Calculated properties

HSE run on monoclinic fergusonite-type holmium niobate, hole-type charge carriers finished: (S²σ/τ)_max at T = 300 K subject to abs(S) ≥ 100 μV/K = 9.5 ×10¹⁰ W/(m K² s)